{"formula": "monoclinic KTlV₂O₆", "sg": "C2/c", "xc": "DFT (r2SCAN)", "formation enthalpy [eV atom⁻¹]": -2.31}
{"formula": "monoclinic Na₃Ca₂PaTe₆", "sg": "C2/m", "xc": "r2SCAN+rVV10", "electron DOS effective mass [m₀]": 24, "conduction band effective density of states Nc at 300 K [cm^-3]": 2.9e+21, "energy distance from the lowest conduction band to the next [eV]": 0.11, "effective mass of a hole (m*h) [m₀]": 1.5, "m*_DOS,h [m₀]": 4.0, "Nv at 300 K [cm^-3]": 2e+20}